{"formula": "a-GaZnO (Ga:Zn = 5:1)", "case": "15 non-hydroxyl O atoms (those within 4 Å of the defect) at interstitial H (charge +1; as a hydroxyl; nearest metals Ga at 2.4 Å, Ga at 2.4 Å, Ga at 2.6 Å, Zn at 2.7 Å and Zn at 3.1 Å)", "xc": "r2SCAN", "remark": "not checked against measurements; a learned potential made the glass; without the cell's charged background, about 0.2 eV higher per unit of positive charge", "mean O 1s binding energy shift in the initial-state approximation, relative to the same atoms without the defect [eV]": 0.11}
{"formula": "a-InGaZnO (In:Ga:Zn = 4:1:1)", "case": "12 O atoms (those within 4 Å of the defect) at an O vacancy (charge 0; the missing O was bonded to 3 In; nearest metals In at 1.5 Å, In at 2.3 Å, In at 2.8 Å, In at 3.8 Å and In at 3.9 Å)", "xc": "r2SCAN", "remark": "not checked against measurements; a learned potential made the glass; includes a lasting rearrangement of the glass", "mean O 1s binding energy shift in the initial-state approximation, relative to the same atoms without the defect [eV]": 0.11}
{"formula": "a-InGaZnO (In:Ga:Zn = 3:1:1)", "case": "21 O atoms (those within 4 Å of the defect) at an O vacancy with one H 3.9 Å away (charge +1; as H on metal; the missing O was bonded to 1 In and 3 Zn; the metals nearest to the vacant site are Zn at 2.0 Å, Zn at 2.1 Å, Zn at 2.4 Å, In at 2.5 Å and In at 3.0 Å)", "xc": "r2SCAN", "remark": "not checked against measurements; a learned potential made the glass; without the cell's charged background, about 0.2 eV higher per unit of positive charge", "mean O 1s binding energy shift in the initial-state approximation, relative to the same atoms without the defect [eV]": 0.17}
{"formula": "a-GaZnO (Ga:Zn = 1:1)", "case": "13 non-hydroxyl O atoms (those within 4 Å of the defect) at interstitial H (charge -1; as a hydroxyl; nearest metals Zn at 2.4 Å, Ga at 2.4 Å, Zn at 2.4 Å, Zn at 2.6 Å and Ga at 3.2 Å)", "xc": "r2SCAN", "remark": "not checked against measurements; a learned potential made the glass; metals trap two of the electrons; includes a lasting rearrangement of the glass; without the cell's charged background, about 0.2 eV higher per unit of positive charge", "mean O 1s binding energy shift in the initial-state approximation, relative to the same atoms without the defect [eV]": -0.26}
{"formula": "a-InZnO (In:Zn = 2:1)", "case": "11 non-hydroxyl O atoms (those within 4 Å of the defect) at interstitial H (charge -1; as a hydroxyl; nearest metals Zn at 2.5 Å, In at 2.5 Å, Zn at 2.5 Å, In at 2.9 Å and Zn at 3.1 Å)", "xc": "r2SCAN", "remark": "not checked against measurements; a learned potential made the glass; it may ionize in a larger cell; metals trap two of the electrons, and in HSE06 such forms are almost never as stable as charge +1; without the cell's charged background, about 0.2 eV higher per unit of positive charge", "mean O 1s binding energy shift in the initial-state approximation, relative to the same atoms without the defect [eV]": 0.23}
{"formula": "non-crystalline SiO2 on the (001) plane of beta-phase Ga2O3", "case": "model's 12 O atoms bonded to one Ga and one Si in the amorphous SiO2 in a stack", "xc": "PBEsol on HSE06 geometries", "remark": "atoms' shifts narrowly missed their lab check; one small model of the interface; includes this model's interface dipole", "mean initial-state O 1s binding-energy shift (relative to the mean line inside the β-Ga2O3) [eV]": -1.02, "lowest initial-state O 1s binding-energy shift (relative to the mean line inside the β-Ga2O3) [eV]": -1.40, "highest initial-state O 1s binding-energy shift (relative to the mean line inside the β-Ga2O3) [eV]": -0.75}
{"formula": "a-InGaZnO (In:Ga:Zn = 2:1:2)", "case": "10 non-hydroxyl O atoms (those within 4 Å of the defect) at interstitial H (charge +1; as a hydroxyl; nearest metals Zn at 2.4 Å, Zn at 2.5 Å, Zn at 2.5 Å, In at 2.6 Å and In at 3.0 Å)", "xc": "r2SCAN", "remark": "not checked against measurements; a learned potential made the glass; includes a lasting rearrangement of the glass; without the cell's charged background, about 0.2 eV higher per unit of positive charge", "mean O 1s binding energy shift in the initial-state approximation, relative to the same atoms without the defect [eV]": -0.05}
{"formula": "amorphous In-Zn oxide (In:Zn = 1:1)", "case": "14 O atoms (those within 4 Å of the defect) at an O vacancy holding one H (charge -1; as H on metal; the missing O was bonded to 1 In and 2 Zn; nearest metals Zn at 1.7 Å, In at 1.9 Å, Zn at 2.0 Å, Zn at 3.1 Å and Zn at 3.4 Å)", "xc": "r2SCAN", "remark": "not checked against measurements; a learned potential made the glass; it may ionize in a larger cell; metals trap two of the electrons, and in HSE06 such forms are almost never as stable as charge +1; without the cell's charged background, about 0.2 eV higher per unit of positive charge", "mean O 1s binding energy shift in the initial-state approximation, relative to the same atoms without the defect [eV]": -0.09}